{"compound": "Ba2Ni3Fe8Sb2O22", "space_group": "C2/m, No. 12", "method": "r2SCAN+U", "conduction-band effective mass [m_e]": 3.40}
{"compound": "TlPdF4", "space_group": "C2/c, No. 15", "method": "r²SCAN", "conduction-band effective mass [m_e]": 2.50}
{"compound": "Pb5SnSe6", "space_group": "C2/m", "method": "r2SCAN+rVV10", "conduction-band effective mass [m_e]": 0.16}
{"compound": "Sr2Am(PO4)2", "space_group": "R-3m, No. 166", "method": "r²SCAN", "conduction-band effective mass [m_e]": 0.44}